Calculated properties

Ni2ZnGe (Fm-3m), neutral Ge vacancy, Ge-rich
functional: r2SCAN meta-GGA
remark: ends as Ni on Ge's site beside a vacancy of Ni
defect formation energy without geometry optimisation: 1.70 eV
change in net magnetisation: 0.0 μB

K4P2PdS8 (P-1), neutral potassium-site vacancy (V_K), K-rich chemical potentials, position 2i, (x, y, z) = (0.3, 0.33, 0.14)
functional: r2SCAN+rVV10
defect formation energy without geometry optimisation: 4.08 eV
change in net magnetisation: 0.9 μB

F4MnNa (P2_1/c), (001)-oriented surface, F termination above F and NaMn
functional: r2SCAN+U
magnetic moment within the atomic spheres of the uppermost Mn atoms: 3.20 μB

Cs2F6KV (R-3m), (01-12)-oriented surface, KVF4 termination above F, from the bulk band edges
functional: r2SCAN+U
IP: 4.09 eV

RhSbSe (P2_13), iodine-for-selenium substitution (I_Se), under the most favorable growth conditions for the defect
functional: r2SCAN with HSE06 band edges
remark: further charges may be stable
defect formation energy ΔH_D,q (q = +1, E_F = E_V): 0.95 eV
defect formation energy ΔH_D,q (q = 0, E_F = E_V): 2.09 eV

B2Ir3Tm (P6/mmm), (11-21)-oriented surface, a half-occupied layer of Ir termination above TmIr2B2
functional: r2SCAN meta-GGA
Ir surface-atom displacement along the outward normal, referenced to the slab center: -0.51 Å

ScSbTe3 (Pnma), (102) surface, ending in Te over SbTe (out of SbTe3), Te, Sb, Te, Sc, Sc, Te, Sb, 3 Te (out of SbTe3) and Sc, from the bulk band edges
functional: HSE06 hybrid DFT
electron affinity (EA): 3.71 eV

ordered Mg0.125Zn0.875O (Cm), nitrogen-for-oxygen substitution (N_O), 2a site at (0.28, 0, 0.67)
functional: r2SCAN with HSE06 band edges
(1+/0) level relative to the valence band maximum: 0.86 eV
(1+/0) level's depth below the conduction band minimum: 1.95 eV
(0/1−) level relative to the valence band maximum: 1.71 eV
(0/1−) level's depth below the conduction band minimum: 1.11 eV

InScTe2 (R3m)
functional: r2SCAN+rVV10
E_f: -0.98 eV atom⁻¹

double perovskite Cs2NaErCl6, Ho on Na's site
functional: r2SCAN+rVV10 with HSE06 band edges
300 K emission peak width (FWHM) for capture of a VBM hole by the +1 charge state: 0.46 eV

Ca2O16Zr7 (R-3), neutral calcium-site vacancy (V_Ca), Ca-rich chemical potentials
functional: r2SCAN meta-GGA
ΔE_f: 9.79 eV

zinc gallium selenide (P-42m), aluminum-for-zinc substitution (Al_Zn)
functional: HSE06 hybrid DFT
(1+/0) level relative to the valence band maximum: 2.15 eV
(1+/0) level's depth below the conduction band minimum: 0.02 eV

bismuth oxyselenide (C2/c), oxygen-site vacancy (V_O)
functional: DD-RSH-CAM
remark: further charges may be stable
(2+/0) level relative to the valence band maximum: 1.54 eV
(2+/0) level's depth below the conduction band minimum: 0.11 eV

B2 MnRh, (100)-oriented surface, Mn termination above Rh and, on the other side, Rh termination above Mn
functional: r2SCAN meta-GGA
surface energy averaged over both terminations: 2.15 J m-2
mean tensile surface stress τ (in-plane average): 1.8 N/m

NiOZr3 (Cmcm), (001)-oriented surface, O termination above Zr and, on the other side, Zr termination above ZrNi
functional: r2SCAN meta-GGA
surface energy averaged over both terminations: 1.86 J m-2
mean tensile surface stress τ (in-plane average): 0.0 N/m

Cs2Ni(NO3)4 (P-1), (010) surface, ending in half a plane of O over half a plane of O, half a plane of O, N, half a plane of O and N
functional: r2SCAN+U
filled surface-state position with respect to the VB maximum: 1.02 eV
E_CBM − E_SS (lowest unoccupied surface state): 0.69 eV
mean of the two principal surface stresses (tension positive): -0.2 N/m